{"compound": "intermetallic Sc4AuZnGa2", "space_group": "R-3m, No. 166", "system": "neutral vacancy on the Sc sublattice (next to 3 Au, 4 Ga and 1 Zn), calculated in a cell of 32 atoms", "method": "r2SCAN", "density of states within about 0.4 eV of the Fermi level [states/eV per atom]": 0.592}